{"compound": "orthorhombic ordered Ge1.5Si1.5N4", "space_group": "Imm2, no. 44", "system": "B_{Si} center (6-fold site), 1/6 substitution", "method": "DFT-PBE", "a-axis length [angstrom]": 5.696, "b-axis lattice constant [angstrom]": 5.719, "lattice parameter c [angstrom]": 8.068, "average of the 6 shortest interatomic distances from the doping site [angstrom]": 1.995, "per-atom volume change ΔV/V0 [%]": 0.745}